DFT results

crystal; space group; case; functional; calculated min. direct gap [eV]
CaYSe2F; P4/nmm; (100) surface, 7.9 Å film; DFT-HSE06; 1.829
ordered Sc0.6Ga0.4N; -; (001)-oriented slab, ≈8-Å-thick layer, film plane {110} in the underlying cubic frame; HISS+SOC; 1.380